{"formula": "wurtzite boron nitride", "case": "(0001) biaxial strain, ε = +3%", "xc": "LDA", "energy relative to the unstrained cell [meV/atom]": 33.83, "mean in-plane stress, positive in tension [GPa]": 29.44}
{"formula": "SnGe4SiN8", "sg": "#12", "case": "(010) biaxial strain, ε = -1.2%", "xc": "PET-OMAD-S (machine-learned potential)", "energy relative to the unstrained cell [meV/atom]": 4.496, "mean in-plane stress, positive in tension [GPa]": -6.230}